Calculated properties

r²SCAN run on Ga7AlAs8 in F-43m, C on As's site, an ordered alloy, on the 16e site with 1 Al + 3 Ga neighbours at a mean 2.45 Å finished: Bader charge of the C atom (defect charge -1) = -1.79 e
r²SCAN run on a-Ga-Zn-O (cation ratio Ga:Zn = 5:1), O atom (bonded to 2 Ga and 1 Zn; 2.19 Å from the defect) at an O vacancy (charge 0; the missing O was bonded to 3 Ga and 1 Zn; nearest metals Ga at 1.4 Å, Ga at 1.8 Å, Zn at 2.6 Å, Ga at 2.8 Å and Ga at 3.5 Å) (remark: not checked against measurements; a learned potential made the glass; includes a lasting rearrangement of the glass; with the core hole its sign may differ) finished: initial-state O 1s binding-energy shift (relative to its element's mean in the defect-free film) = 0.02 eV, initial-state O 1s binding-energy shift (relative to the same atom without the defect) = 0.40 eV
HSE06 ΔSCF run on GaN with Si3N4 films on its polar faces, N atom (bonded to 2 Si at 1.74 to 1.75 Å and 1 Ga at 1.97 Å; 0.0 Å from the defect's centre; 1.3 Å into the amorphous Si3N4 from the interface at the Ga face (0001) of GaN) at an N dangling bond (backed by two Si and one Ga) (charge 0; spin moment 1 μB; 1.3 Å into the amorphous Si3N4 from the interface at the Ga face (0001) of GaN) in a stack (remark: atoms' shifts narrowly missed their lab check; one small model of the interface; the mean of any spin-split line; the carrier is trapped on other atoms nearby; includes this model's interface dipole) finished: core-level N 1s binding-energy shift (relative to the mean line inside the GaN without the defect) = -0.38 eV
HSE run on Ga dangling bond with N_3 back-bonding and an added H, near the Si3N4/Al0.25Ga0.75N interface on the polar faces, interface 1: metal-face Al0.25Ga0.75N(0001)/Si3N4, 0.6 Å into Al0.25Ga0.75N (remark: one site in one model; shallow levels aren't counted; a lower structure may be missing; a form with H as a separate proton is probably lower) finished: stable charge across the gap of Al0.25Ga0.75N = 0.00 e